r2SCAN+rVV10 predicts that the (110) surface of Hf2Ta3C5 (I4/mmm) (6.8 Å film) has an E_vac − EF of 3.5 eV.

DFT (PBEsol) predicts that the (010) face of tungsten molybdenum nitride (W2MoN3) (Cm) (thickness t = 8.6 Å) has an E_vac − EF of 4.5 eV.

LDA+U gives an atomically thin sheet of copper tin oxide (CuSnO2) (P4mm) (4-layer-thick film) (remark: doubtful) an E_vac − EF of 5.6 eV.

WC gives the intermetallic BaNa9 (11-20) surface (P-6m2) (thickness t = 5.8 Å) an E_vac − EF of 1.8 eV.

DFT (PBE) gives a (110)-oriented film of nickel monoaluminide (NiAl) (film thickness ~14 Å) an E_vac − EF of 4.8 eV.

DFT (PBE) gives the (001) face of ruthenium rhodium oxide (RuRhO4) (P21/c) (thickness t = 10.3 Å) an E_vac − EF of 5.4 eV.

DFT-LDA gives the (100) face of calcium palladium germanide (CaPd2Ge2) (I4/mmm) (thickness t = 6.4 Å) an E_vac − EF of 4.2 eV.

r2SCAN meta-GGA predicts that the (010) face of molybdenum diphosphide (MoP2) (Cmc21) (thickness t = 11.1 Å) has an E_vac − EF of 4.9 eV.